First-principles data

formula & space group & functional & N(EF) [per eV per atom] \\
\hline
BiPt6Sn & Cmcm, no. 63 & DFT (r2SCAN) & 0.551 \\
Co2Ge3Ni & Pnma, no. 62 & DFT (r2SCAN) & 0.33 \\
CoGeSc & P-62m, no. 189 & DFT (r2SCAN) & 0.30 \\
Ni11Si12Ta49 & P422, no. 89 & DFT (r2SCAN) & 0.50 \\
Al2B4C4Ta3Ti5 & P63/mmc, no. 194 & DFT (r2SCAN) & 0.21 \\
RhPdCu2ZnAl3 & P4mm & DFT (r2SCAN) & 0.28 \\
Ta22TlGa5SnC16 & R3m & DFT (r2SCAN) & 0.324 \\
CrCoB8 & P2/m & DFT (r2SCAN) & 0.141 \\